Formula, Space group, Functional, Remark, Enthalpy of mixing ΔH_mix from the C2/m end members HfSSe and HfSTe [meV per atom]
Hf4S4TeSe3, "P1, No. 1", LDA, doubtful: it includes the strain energy of another functional's geometry, 5.510